Computed values

Formula  Case  Method  Remark  Result
amorphous Ga-Zn oxide (Ga:Zn = 1:1)  O vacancy (charge +1; the missing O was bonded to 1 Ga and 2 Zn; nearest metals Ga at 1.8 Å, Zn at 2.1 Å, Zn at 2.2 Å, Ga at 2.9 Å and Ga at 3.3 Å)  r2SCAN  not checked against measurements; a learned potential made the glass; this form is never the stable one in HSE06  standard deviation of the whole ESR pattern from In, Ga and H hyperfine splittings 44.8 mT; standard deviation of the whole ESR pattern from In, Ga and H hyperfine splittings (without the nucleus that adds most) 4.4 mT; participation ratio of the spin (as a share of a cell of about 160 atoms) 0.050
amorphous InGaZnO4  O vacancy (charge +1; the missing O was bonded to 2 Ga and 1 Zn; nearest metals Ga at 2.3 Å, Zn at 2.7 Å, Ga at 3.2 Å, Ga at 3.3 Å and Zn at 3.5 Å)  HSE06 on r2SCAN geometries  not checked against measurements; a learned potential made the glass; this form is never the stable one in HSE06  standard deviation of the whole ESR pattern from In, Ga and H hyperfine splittings 55.0 mT; standard deviation of the whole ESR pattern from In, Ga and H hyperfine splittings (without the nucleus that adds most) 4.0 mT; participation ratio of the spin (as a share of a cell of about 170 atoms) 0.041
amorphous In-Ga-Zn-O (In:Ga:Zn = 5:1:3)  O vacancy (charge +1; the missing O was bonded to 3 In and 1 Zn; nearest metals Zn at 1.9 Å, In at 2.1 Å, In at 2.2 Å, In at 2.8 Å and Zn at 3.0 Å)  LAK on r2SCAN geometries  not checked against measurements; a learned potential made the glass; it may ionize in a larger cell; this form is never the stable one in HSE06  standard deviation of the whole ESR pattern from In, Ga and H hyperfine splittings 155.8 mT; standard deviation of the whole ESR pattern from In, Ga and H hyperfine splittings (without the nucleus that adds most) 29.1 mT; participation ratio of the spin (as a share of a cell of about 170 atoms) 0.081
amorphous oxide of Ga and Zn in the atomic ratio 5:1  O vacancy (charge +1; the missing O was bonded to 3 Ga; nearest metals Ga at 1.8 Å, Ga at 2.0 Å, Ga at 2.3 Å, Ga at 3.2 Å and Ga at 3.7 Å)  LAK on r2SCAN geometries  not checked against measurements; a learned potential made the glass; this form is never the stable one in HSE06  standard deviation of the whole ESR pattern from In, Ga and H hyperfine splittings 97.5 mT; standard deviation of the whole ESR pattern from In, Ga and H hyperfine splittings (without the nucleus that adds most) 10.0 mT; participation ratio of the spin (as a share of a cell of about 170 atoms) 0.033
amorphous oxide of Ga and Zn in the atomic ratio 1:2  interstitial H (charge 0; as H on metal; nearest metals Zn at 1.7 Å, Zn at 1.9 Å, Ga at 2.9 Å, Zn at 3.6 Å and Ga at 3.7 Å)  LAK on r2SCAN geometries  not checked against measurements; a learned potential made the glass; the structure isn't a minimum in HSE06; this form is never the stable one in HSE06  standard deviation of the whole ESR pattern from In, Ga and H hyperfine splittings 11.3 mT; standard deviation of the whole ESR pattern from In, Ga and H hyperfine splittings (without the nucleus that adds most) 1.0 mT; participation ratio of the spin (as a share of a cell of about 160 atoms) 0.060
amorphous In-Ga-Zn-O (In:Ga:Zn = 5:1:6)  interstitial H (charge 0; as H on metal; nearest metals Zn at 1.7 Å, In at 2.5 Å, Zn at 3.1 Å, In at 3.1 Å and In at 3.3 Å)  LAK on r2SCAN geometries  not checked against measurements; a learned potential made the glass; the structure isn't a minimum in HSE06; this form is never the stable one in HSE06  standard deviation of the whole ESR pattern from In, Ga and H hyperfine splittings 19.6 mT; standard deviation of the whole ESR pattern from In, Ga and H hyperfine splittings (without the nucleus that adds most) 13.5 mT; participation ratio of the spin (as a share of a cell of about 160 atoms) 0.031
amorphous oxide of In and Zn in the atomic ratio 1:3  O vacancy (charge +1; the missing O was bonded to 1 In and 3 Zn; nearest metals Zn at 1.9 Å, Zn at 2.0 Å, Zn at 2.4 Å, In at 2.6 Å and Zn at 3.1 Å)  LAK on r2SCAN geometries  not checked against measurements; a learned potential made the glass; it may ionize in a larger cell; this form is never the stable one in HSE06  standard deviation of the whole ESR pattern from In, Ga and H hyperfine splittings 17.2 mT; standard deviation of the whole ESR pattern from In, Ga and H hyperfine splittings (without the nucleus that adds most) 14.7 mT; participation ratio of the spin (as a share of a cell of about 150 atoms) 0.114
amorphous oxide of In and Zn in the atomic ratio 5:1  O vacancy (charge +1; the missing O was bonded to 1 In and 2 Zn; nearest metals Zn at 1.8 Å, In at 2.0 Å, Zn at 2.3 Å, In at 3.1 Å and In at 3.6 Å)  r2SCAN  not checked against measurements; a learned potential made the glass; it may ionize in a larger cell; this form is never the stable one in HSE06  standard deviation of the whole ESR pattern from In, Ga and H hyperfine splittings 213.1 mT; standard deviation of the whole ESR pattern from In, Ga and H hyperfine splittings (without the nucleus that adds most) 15.9 mT; participation ratio of the spin (as a share of a cell of about 170 atoms) 0.061
amorphous In-Ga-Zn oxide (In:Ga:Zn = 1:1:2)  O vacancy (charge +1; the missing O was bonded to 1 In, 1 Ga and 2 Zn; nearest metals Zn at 1.9 Å, Zn at 1.9 Å, In at 2.2 Å, Ga at 2.9 Å and Ga at 3.6 Å)  r2SCAN  not checked against measurements; a learned potential made the glass; it may ionize in a larger cell; this form is never the stable one in HSE06  standard deviation of the whole ESR pattern from In, Ga and H hyperfine splittings 26.4 mT; standard deviation of the whole ESR pattern from In, Ga and H hyperfine splittings (without the nucleus that adds most) 18.2 mT; participation ratio of the spin (as a share of a cell of about 160 atoms) 0.074
amorphous In-Ga-Zn oxide (In:Ga:Zn = 3:1:1)  O vacancy holding one H (charge 0; as H on metal; the missing O was bonded to 2 In, 1 Ga and 1 Zn; nearest metals In at 2.0 Å, In at 2.1 Å, In at 2.5 Å, Zn at 2.6 Å and Ga at 3.2 Å)  r2SCAN  not checked against measurements; a learned potential made the glass; this form is never the stable one in HSE06  standard deviation of the whole ESR pattern from In, Ga and H hyperfine splittings 283.6 mT; standard deviation of the whole ESR pattern from In, Ga and H hyperfine splittings (without the nucleus that adds most) 136.6 mT; participation ratio of the spin (as a share of a cell of about 170 atoms) 0.055
amorphous In-Ga-Zn-O (In:Ga:Zn = 2:3:1)  O vacancy holding one H (charge 0; as H on metal; the missing O was bonded to 2 In and 2 Ga; nearest metals In at 1.7 Å, Zn at 1.8 Å, Ga at 2.2 Å, Ga at 3.2 Å and Ga at 3.6 Å)  LAK on r2SCAN geometries  not checked against measurements; a learned potential made the glass; it may ionize in a larger cell; this form is never the stable one in HSE06  standard deviation of the whole ESR pattern from In, Ga and H hyperfine splittings 171.3 mT; standard deviation of the whole ESR pattern from In, Ga and H hyperfine splittings (without the nucleus that adds most) 27.6 mT; participation ratio of the spin (as a share of a cell of about 170 atoms) 0.050
amorphous oxide of In and Zn in the atomic ratio 1:1  interstitial H (charge 0; as H on metal; nearest metals Zn at 1.7 Å, Zn at 1.8 Å, In at 3.0 Å, In at 3.1 Å and Zn at 3.2 Å)  LAK on r2SCAN geometries  not checked against measurements; a learned potential made the glass; the structure isn't a minimum in HSE06; this form is never the stable one in HSE06  standard deviation of the whole ESR pattern from In, Ga and H hyperfine splittings 15.3 mT; standard deviation of the whole ESR pattern from In, Ga and H hyperfine splittings (without the nucleus that adds most) 9.4 mT; participation ratio of the spin (as a share of a cell of about 160 atoms) 0.051
amorphous oxide of In and Ga in the atomic ratio 1:5  O vacancy (charge +1; the missing O was bonded to 1 In and 2 Ga; nearest metals Ga at 1.7 Å, In at 1.9 Å, Ga at 2.3 Å, Ga at 3.2 Å and Ga at 3.4 Å)  LAK on r2SCAN geometries  not checked against measurements; a learned potential made the glass; this form is never the stable one in HSE06  standard deviation of the whole ESR pattern from In, Ga and H hyperfine splittings 125.2 mT; standard deviation of the whole ESR pattern from In, Ga and H hyperfine splittings (without the nucleus that adds most) 59.1 mT; participation ratio of the spin (as a share of a cell of about 180 atoms) 0.044
amorphous Ga2O3  O vacancy holding one H (charge 0; with one electron trapped on metals)  HSE06 on r2SCAN geometries  not checked against measurements; a learned potential made the glass; such forms are almost never the stable ones; some sites may ionize in a larger cell  standard deviation of the whole ESR pattern from In, Ga and H hyperfine splittings (mean over 23 sites) 111.9 mT; standard deviation of the whole ESR pattern from In, Ga and H hyperfine splittings (lowest of 23 sites) 41.4 mT; standard deviation of the whole ESR pattern from In, Ga and H hyperfine splittings (highest of 23 sites) 191.5 mT; scatter (1σ) of the standard deviation of the whole ESR pattern from In, Ga and H hyperfine splittings (over 23 sites) 42.5 mT
amorphous In-Ga-Zn-O (In:Ga:Zn = 1:3:2)  O vacancy holding one H (charge 0; as H on metal; the missing O was bonded to 2 Ga and 1 Zn; nearest metals Ga at 1.7 Å, Zn at 1.9 Å, Ga at 1.9 Å, Ga at 2.9 Å and Zn at 3.5 Å)  r2SCAN  not checked against measurements; a learned potential made the glass; this form is never the stable one in HSE06  standard deviation of the whole ESR pattern from In, Ga and H hyperfine splittings 93.3 mT; standard deviation of the whole ESR pattern from In, Ga and H hyperfine splittings (without the nucleus that adds most) 21.5 mT; participation ratio of the spin (as a share of a cell of about 170 atoms) 0.040
amorphous In-Ga-Zn-O (In:Ga:Zn = 1:1:4)  O vacancy (charge +1; the missing O was bonded to 1 In and 2 Zn; nearest metals Zn at 1.6 Å, Zn at 1.7 Å, Zn at 2.7 Å, In at 3.0 Å and In at 3.1 Å)  r2SCAN  not checked against measurements; a learned potential made the glass; it may ionize in a larger cell; this form is never the stable one in HSE06  standard deviation of the whole ESR pattern from In, Ga and H hyperfine splittings 9.8 mT; standard deviation of the whole ESR pattern from In, Ga and H hyperfine splittings (without the nucleus that adds most) 7.5 mT; participation ratio of the spin (as a share of a cell of about 160 atoms) 0.056
amorphous In-Ga-Zn oxide (In:Ga:Zn = 1:3:6)  interstitial H (charge 0; as H on metal; nearest metals Zn at 1.8 Å, Zn at 1.8 Å, Zn at 2.1 Å, Zn at 2.4 Å and Ga at 3.0 Å)  r2SCAN  not checked against measurements; a learned potential made the glass; the structure isn't a minimum in HSE06; this form is never the stable one in HSE06  standard deviation of the whole ESR pattern from In, Ga and H hyperfine splittings 11.6 mT; standard deviation of the whole ESR pattern from In, Ga and H hyperfine splittings (without the nucleus that adds most) 5.5 mT; participation ratio of the spin (as a share of a cell of about 150 atoms) 0.077
amorphous Ga-Zn oxide (Ga:Zn = 1:5)  O vacancy holding one H (charge 0; as H on metal; the missing O was bonded to 1 Ga and 2 Zn; nearest metals Ga at 1.6 Å, Zn at 2.1 Å, Zn at 2.9 Å, Zn at 3.1 Å and Zn at 3.5 Å)  r2SCAN  not checked against measurements; a learned potential made the glass; this form is never the stable one in HSE06  standard deviation of the whole ESR pattern from In, Ga and H hyperfine splittings 1.0 mT; standard deviation of the whole ESR pattern from In, Ga and H hyperfine splittings (without the nucleus that adds most) 0.7 mT; participation ratio of the spin (as a share of a cell of about 150 atoms) 0.052
amorphous oxide of In and Ga in the atomic ratio 3:1  O vacancy (charge +1; the missing O was bonded to 2 In and 2 Ga; nearest metals Ga at 1.8 Å, Ga at 2.2 Å, In at 2.5 Å, In at 2.6 Å and In at 3.6 Å)  LAK on r2SCAN geometries  not checked against measurements; a learned potential made the glass; it may ionize in a larger cell; this form is never the stable one in HSE06  standard deviation of the whole ESR pattern from In, Ga and H hyperfine splittings 99.3 mT; standard deviation of the whole ESR pattern from In, Ga and H hyperfine splittings (without the nucleus that adds most) 26.6 mT; participation ratio of the spin (as a share of a cell of about 180 atoms) 0.033
amorphous oxide of In and Zn in the atomic ratio 1:2  O vacancy (charge +1; the missing O was bonded to 2 In and 2 Zn; nearest metals In at 2.0 Å, Zn at 2.1 Å, In at 2.2 Å, Zn at 2.9 Å and Zn at 3.5 Å)  HSE06 on r2SCAN geometries  not checked against measurements; a learned potential made the glass; it may ionize in a larger cell; this form is never the stable one in HSE06  standard deviation of the whole ESR pattern from In, Ga and H hyperfine splittings 173.3 mT; standard deviation of the whole ESR pattern from In, Ga and H hyperfine splittings (without the nucleus that adds most) 107.9 mT; participation ratio of the spin (as a share of a cell of about 160 atoms) 0.100
amorphous In-Ga-Zn oxide (In:Ga:Zn = 1:2:1)  O vacancy holding one H (charge 0; as H on metal; the missing O was bonded to 2 In, 1 Ga and 1 Zn; nearest metals In at 1.7 Å, Zn at 1.9 Å, Ga at 2.5 Å, In at 2.7 Å and Zn at 3.9 Å)  LAK on r2SCAN geometries  not checked against measurements; a learned potential made the glass; this form is never the stable one in HSE06  standard deviation of the whole ESR pattern from In, Ga and H hyperfine splittings 297.5 mT; standard deviation of the whole ESR pattern from In, Ga and H hyperfine splittings (without the nucleus that adds most) 21.7 mT; participation ratio of the spin (as a share of a cell of about 170 atoms) 0.054
amorphous In-Ga-Zn-O (In:Ga:Zn = 3:1:2)  O vacancy holding one H (charge 0; as H on metal; the missing O was bonded to 2 In, 1 Ga and 1 Zn; nearest metals Zn at 1.9 Å, Ga at 2.0 Å, In at 2.1 Å, In at 2.2 Å and Ga at 3.7 Å)  HSE06 on r2SCAN geometries  not checked against measurements; a learned potential made the glass; it may ionize in a larger cell; this form is never the stable one in HSE06  standard deviation of the whole ESR pattern from In, Ga and H hyperfine splittings 712.7 mT; standard deviation of the whole ESR pattern from In, Ga and H hyperfine splittings (without the nucleus that adds most) 39.1 mT; participation ratio of the spin (as a share of a cell of about 170 atoms) 0.029
amorphous In-Ga-Zn-O (In:Ga:Zn = 2:1:3)  O vacancy (charge +1; the missing O was bonded to 2 In and 2 Zn; nearest metals Zn at 2.0 Å, In at 2.0 Å, In at 2.4 Å, Zn at 2.8 Å and In at 3.4 Å)  r2SCAN  not checked against measurements; a learned potential made the glass; it may ionize in a larger cell; this form is never the stable one in HSE06  standard deviation of the whole ESR pattern from In, Ga and H hyperfine splittings 421.2 mT; standard deviation of the whole ESR pattern from In, Ga and H hyperfine splittings (without the nucleus that adds most) 21.6 mT; participation ratio of the spin (as a share of a cell of about 160 atoms) 0.050
amorphous In-Ga-Zn oxide (In:Ga:Zn = 4:2:3)  O vacancy (charge +1; the missing O was bonded to 2 In and 2 Zn; nearest metals In at 2.0 Å, Zn at 2.2 Å, Zn at 2.6 Å, In at 3.2 Å and In at 3.5 Å)  HSE06 on r2SCAN geometries  not checked against measurements; a learned potential made the glass; it may ionize in a larger cell; this form is never the stable one in HSE06  standard deviation of the whole ESR pattern from In, Ga and H hyperfine splittings 430.1 mT; standard deviation of the whole ESR pattern from In, Ga and H hyperfine splittings (without the nucleus that adds most) 66.3 mT; participation ratio of the spin (as a share of a cell of about 170 atoms) 0.059
amorphous oxide of In and Ga in the atomic ratio 1:1  O vacancy (charge +1; the missing O was bonded to 3 In and 1 Ga; nearest metals In at 2.1 Å, In at 2.2 Å, In at 2.5 Å, Ga at 3.2 Å and Ga at 3.2 Å)  r2SCAN  not checked against measurements; a learned potential made the glass; this form is never the stable one in HSE06  standard deviation of the whole ESR pattern from In, Ga and H hyperfine splittings 235.3 mT; standard deviation of the whole ESR pattern from In, Ga and H hyperfine splittings (without the nucleus that adds most) 93.7 mT; participation ratio of the spin (as a share of a cell of about 180 atoms) 0.064
amorphous In-Ga-Zn-O (In:Ga:Zn = 2:1:2)  O vacancy (charge +1; the missing O was bonded to 2 In, 1 Ga and 1 Zn; nearest metals Zn at 1.9 Å, In at 2.2 Å, Ga at 2.4 Å, In at 2.6 Å and Zn at 3.1 Å)  HSE06 on r2SCAN geometries  not checked against measurements; a learned potential made the glass; it may ionize in a larger cell; this form is never the stable one in HSE06  standard deviation of the whole ESR pattern from In, Ga and H hyperfine splittings 76.6 mT; standard deviation of the whole ESR pattern from In, Ga and H hyperfine splittings (without the nucleus that adds most) 41.3 mT; participation ratio of the spin (as a share of a cell of about 160 atoms) 0.073
amorphous In-Ga-Zn-O (In:Ga:Zn = 2:1:1)  O vacancy (charge +1; the missing O was bonded to 2 In and 2 Zn; nearest metals Zn at 1.9 Å, Zn at 2.0 Å, In at 2.4 Å, In at 2.5 Å and Ga at 3.3 Å)  r2SCAN  not checked against measurements; a learned potential made the glass; it may ionize in a larger cell; this form is never the stable one in HSE06  standard deviation of the whole ESR pattern from In, Ga and H hyperfine splittings 62.3 mT; standard deviation of the whole ESR pattern from In, Ga and H hyperfine splittings (without the nucleus that adds most) 39.6 mT; participation ratio of the spin (as a share of a cell of about 170 atoms) 0.100
amorphous oxide of In and Zn in the atomic ratio 1:5  O vacancy (charge +1; the missing O was bonded to 1 In and 3 Zn; nearest metals Zn at 1.7 Å, Zn at 2.3 Å, Zn at 2.4 Å, In at 2.6 Å and Zn at 3.3 Å)  HSE06 on r2SCAN geometries  not checked against measurements; a learned potential made the glass; this form is never the stable one in HSE06  standard deviation of the whole ESR pattern from In, Ga and H hyperfine splittings 10.9 mT; standard deviation of the whole ESR pattern from In, Ga and H hyperfine splittings (without the nucleus that adds most) 5.8 mT; participation ratio of the spin (as a share of a cell of about 150 atoms) 0.049
amorphous In-Ga-Zn-O (In:Ga:Zn = 4:1:1)  O vacancy holding one H (charge 0; as H on metal; the missing O was bonded to 2 In, 1 Ga and 1 Zn; nearest metals Zn at 1.9 Å, In at 1.9 Å, Zn at 2.7 Å, In at 2.7 Å and In at 3.5 Å)  LAK on r2SCAN geometries  not checked against measurements; a learned potential made the glass; it may ionize in a larger cell; this form is never the stable one in HSE06  standard deviation of the whole ESR pattern from In, Ga and H hyperfine splittings 153.9 mT; standard deviation of the whole ESR pattern from In, Ga and H hyperfine splittings (without the nucleus that adds most) 11.9 mT; participation ratio of the spin (as a share of a cell of about 170 atoms) 0.056